Calculated properties

Crystal & Space group & System & Method & Remark & Result \\
\hline
gaseous FNO & - & name: nitrosyl fluoride & binary-encounter-Bethe (BEB) theory on Hartree-Fock orbitals with an ωB97M-V threshold & not checked against measurements & maximum total electron-impact ionization cross section 3.63 Å²; energy of the electron-impact ionisation cross-section maximum 116 eV \\
Ta & Im-3m & under a constant hydrostatic pressure of 4 GPa, in shear on (112) along [-1-11], other stresses relaxed, stress and strain counted from the hydrostatic state & r²SCAN & not checked against measurements; in r2SCAN an instability sets in before the peak & ideal shear strength (first maximum of the true stress) 6.62 GPa; γ$_{eng}$ at τ$_{peak}$ 19.3 % \\
α-cristobalite SiO2(101) with 4.9 single silanols per nm² & - & C atom (in C6H16HfN2; bonded to 3 H and C; one of 2 alike) of the adsorbed product of the step O-Hf(NEtMe)3* + H → O-Hf(NEtMe)2* + HNEtMe (earlier: Hf(NEtMe)4 binds at O-H and loses NEtMe as HNEtMe), coverage 0.61 per nm² & r2SCAN ΔSCF on r2SCAN+rVV10 geometries & not checked against measurements; the product may have lower forms & shift in C 1s binding energy from that of C bonded to 3 H and another C in tetrakis(ethylmethylamino)hafnium vapour -0.03 eV; initial-state part of the C 1s shift (relative to C bonded to 3 H and C in gaseous Hf(NEtMe)4) 0.45 eV; final-state (screening) part of the C 1s shift (relative to C bonded to 3 H and C in gaseous Hf(NEtMe)4) -0.48 eV \\
free-standing TiO$_{2}$(110) thin film (rutile, P42/mnm, 4 cation layers) & - & 2×1 lateral supercell (A = 38 Å²), top and bottom surfaces each carrying 2 HF & LDA on r2SCAN+rVV10 geometries & not checked against measurements; these methods wrongly put other TiO2 phases below rutile & total energy referenced to the bulk P42/mnm rutile phase and isolated HF molecules (T = 0 K) -149.9 meV per cation \\